DFT results

Calculations on HfZr2S3Te3 [P1] with HSEsol yield an electronic DOS in a window of about ±0.4 eV centered on the Fermi energy of 0.130 states/eV per atom. Calculations on As substituting for Te (site 3 of 5) in triclinic IrTe2 [P-1] (1 in 30) with HSEsol yield an electronic DOS in a window of about ±0.4 eV centered on the Fermi energy of 0.331 states/eV per atom. Calculations on a Cl atom occupying a F lattice site (2-fold site) in CaAg5F8 [I-4, no. 82] (sublattice concentration 1/16) with HSE06 hybrid DFT yield an electronic DOS in a window of about ±0.4 eV centered on the Fermi energy of 0.185 states/eV per atom. Calculations on a S atom occupying a Se lattice site in titanium monoselenide [P-6m2, no. 187] (sublattice concentration 1/18) with r2SCAN meta-GGA yield an electronic DOS in a window of about ±0.4 eV centered on the Fermi energy of 0.321 states/eV per atom. With r2SCAN meta-GGA, we obtain for a Cu atom occupying a Pd lattice site in ZrPdIn5 [P4/mmm, no. 123] (sublattice concentration 1/4) an electronic DOS in a window of about ±0.4 eV centered on the Fermi energy of 0.456 states/eV per atom. With DFT-LDA, we obtain for a neutral Sb vacancy (6-fold site) in Sb3Te2 [R-3m] (65-atom cell) an electronic DOS in a window of about ±0.4 eV centered on the Fermi energy of 0.592 states/eV per atom. Calculations on TaPt2Ni [F222] with HISS yield an electronic DOS in a window of about ±0.4 eV centered on the Fermi energy of 0.263 states/eV per atom. Calculations on neutral antisite Hf on the Ga sublattice in Hf2GaC [R3m, no. 160] (28-atom supercell) with HSE06 hybrid DFT yield an electronic DOS in a window of about ±0.4 eV centered on the Fermi energy of 0.372 states/eV per atom. With GAM, we obtain for a Ga atom occupying an Al lattice site (next to 9 Al and 3 Cu) in Ti4CuAl3 [P3m1, no. 156] (sublattice concentration 1/12) an electronic DOS in a window of about ±0.4 eV centered on the Fermi energy of 0.912 states/eV per atom. Calculations on a neutral Ta monovacancy (site 2 of 2) in HfTa2NbN4 [P3m1, no. 156] (32-atom supercell) with HISS yield an electronic DOS in a window of about ±0.4 eV centered on the Fermi energy of 0.194 states/eV per atom. With optB86b-vdW, we obtain for ScIrO4 [P21/c, no. 14] an electronic DOS in a window of about ±0.4 eV centered on the Fermi energy of 0.590 states/eV per atom. Calculations on a Ni atom occupying a Pt lattice site in Cu3Au-type PtCu3 (sublattice concentration 1/8) with HSE12s yield an electronic DOS in a window of about ±0.4 eV centered on the Fermi energy of 0.246 states/eV per atom. With DFT (PBEsol), we obtain for an Ir atom occupying a Hf lattice site in rocksalt hafnium carbide (sublattice concentration 1/16) an electronic DOS in a window of about ±0.4 eV centered on the Fermi energy of 0.254 states/eV per atom. Calculations on Ru substituting for Fe in FeRhNi6 [P4/mmm] (1 in 4) with DFT-LDA yield an electronic DOS in a window of about ±0.4 eV centered on the Fermi energy of 1.571 states/eV per atom, a spin polarization around the Fermi energy of -26.19 %, a total spin moment per cell of 22.48 μB and a maximum local spin moment of 2.736 μB. Calculations on neutral antisite Hf on the Pd sublattice in HfFe4Pd [F-43m, no. 216] (24-atom supercell) with v2-sregTM yield an electronic DOS in a window of about ±0.4 eV centered on the Fermi energy of 0.857 states/eV per atom, a spin polarization around the Fermi energy of -27.75 %, a total spin moment per cell of 31.72 μB and a maximum local spin moment of 2.169 μB. Calculations on a neutral Co vacancy (next to 10 Co and 2 Ti) in TiCo8 [I4/mmm] (27-atom cell) with r2SCAN meta-GGA (remark: doubtful) yield an electronic DOS in a window of about ±0.4 eV centered on the Fermi energy of 0.729 states/eV per atom, a spin polarization around the Fermi energy of -62.97 %, a total spin moment per cell of 35.58 μB and a maximum local spin moment of 1.831 μB.